First-principles data

TaSi2CGe2 in #156 by PET-OMat-S (machine-learned potential) -> lowest optical phonon frequency at Γ (imaginary shown as negative) 37.59 cm⁻¹
GeIn2S2Te2 in I-4m2 by MACE-MPA-0 (machine-learned potential) -> lowest optical phonon frequency at Γ (imaginary shown as negative) -131.1 cm⁻¹
CrF2 in #14, biaxial ε_∥ = -1.2%, (100) plane by CHGNet 0.3.0+D3(BJ) (machine-learned potential) -> lowest optical phonon frequency at Γ (imaginary shown as negative) 98.69 cm⁻¹
B2AsSb in #156, (0001)-plane biaxial strain: -2.4%, cell clamped out of plane by PW91 -> lowest optical phonon frequency at Γ (imaginary shown as negative) 106.6 cm⁻¹
ordered AlAs0.5Sb0.5 in #156 by PBEsol -> lowest optical phonon frequency at Γ (imaginary shown as negative) 51.95 cm⁻¹
RhIrO4 in #65, at p = 4 GPa by PET-OMAD-S (machine-learned potential) -> lowest optical phonon frequency at Γ (imaginary shown as negative) 115.3 cm⁻¹
AlSnTe2 in #123 by PBEsol -> lowest optical phonon frequency at Γ (imaginary shown as negative) 45.20 cm⁻¹
cubic SrZrO3 in #221 by r2SCAN -> lowest optical phonon frequency at Γ (imaginary shown as negative) -56.55 cm⁻¹
MgCdF4 in Cmmm, +3% biaxial strain in the (010) plane by PET-OMAD-S (machine-learned potential) -> lowest optical phonon frequency at Γ (imaginary shown as negative) 80.95 cm⁻¹
MgZn2Te3 in #156 by PBEsol -> lowest optical phonon frequency at Γ (imaginary shown as negative) 23.43 cm⁻¹
IrCuAl4 in #123 by PET-OMAD-S (machine-learned potential) -> lowest optical phonon frequency at Γ (imaginary shown as negative) 105.5 cm⁻¹
CaSO4 in #216 by PBE -> lowest optical phonon frequency at Γ (imaginary shown as negative) 31.59 cm⁻¹
Cd2PCl in #160 by PBE+D3(BJ) -> lowest optical phonon frequency at Γ (imaginary shown as negative) 32.63 cm⁻¹
Rb5CuSe3 in #189, biaxial ε_∥ = +2%, (11-20) plane by PBE -> lowest optical phonon frequency at Γ (imaginary shown as negative) 26.82 cm⁻¹
GaAs, biaxial ε_∥ = +1.5%, (001) plane by PBE -> lowest optical phonon frequency at Γ (imaginary shown as negative) 256.3 cm⁻¹
Cs2FI in R-3m, at 1.5 GPa by PBE -> lowest optical phonon frequency at Γ (imaginary shown as negative) 48.96 cm⁻¹, ε_∞ (isotropic average) 2.868
TiSiO4 in F-43m by MACE-MPA-0+D3(BJ) (machine-learned potential) -> lowest optical phonon frequency at Γ (imaginary shown as negative) -76.34 cm⁻¹
SnO2 in P42/nmc by LDA -> lowest optical phonon frequency at Γ (imaginary shown as negative) -54.61 cm⁻¹
Cd6S5Te in #156 by SevenNet-l3i5 (machine-learned potential) -> lowest optical phonon frequency at Γ (imaginary shown as negative) 21.21 cm⁻¹
BaPd2PSb in #99 by PET-MAD-S 1.6 (machine-learned potential) -> lowest optical phonon frequency at Γ (imaginary shown as negative) 78.04 cm⁻¹
CuAu-ordered InGaP2 in P-4m2 by SevenNet-l3i5+D3(BJ) (machine-learned potential) -> lowest optical phonon frequency at Γ (imaginary shown as negative) 86.93 cm⁻¹
In3PAsSb in #6 by MACE-MPA-0 (machine-learned potential) -> lowest optical phonon frequency at Γ (imaginary shown as negative) 34.27 cm⁻¹
PtAgCuNi in #47 by SevenNet-l3i5 (machine-learned potential) -> lowest optical phonon frequency at Γ (imaginary shown as negative) -56.39 cm⁻¹
NbWS4 in P-6m2, +1% biaxial strain in the (0001) plane, other dimensions held by GFN1-xTB (tight binding) -> lowest optical phonon frequency at Γ (imaginary shown as negative) 13.88 cm⁻¹
Mg6CdZnO8 in C2/m by MACE-MPA-0 (machine-learned potential) -> lowest optical phonon frequency at Γ (imaginary shown as negative) 90.52 cm⁻¹
vacancy-ordered double perovskite Cs2SnCl6 by r2SCAN+SOC -> lowest optical phonon frequency at Γ (imaginary shown as negative) 49.37 cm⁻¹
ordered Si0.5Ge0.5 in #51, -1.6% [001] uniaxial strain by GFN1-xTB (tight binding) -> lowest optical phonon frequency at Γ (imaginary shown as negative) 82.00 cm⁻¹
Sn6GePb9 in #160 by PET-MAD-S 1.6 (machine-learned potential) -> lowest optical phonon frequency at Γ (imaginary shown as negative) 11.80 cm⁻¹
MgVO2S in P4/mmm by MACE-MPA-0 (machine-learned potential) -> lowest optical phonon frequency at Γ (imaginary shown as negative) -226.3 cm⁻¹
Ag3IBr2 in #164 by RPBE -> lowest optical phonon frequency at Γ (imaginary shown as negative) 14.05 cm⁻¹
Al2CS in #160, +2% [11-20] uniaxial strain by optB86b-vdW -> lowest optical phonon frequency at Γ (imaginary shown as negative) 143.0 cm⁻¹
ordered Hg0.5Zn0.5Se in #160 by PBEsol -> lowest optical phonon frequency at Γ (imaginary shown as negative) 31.01 cm⁻¹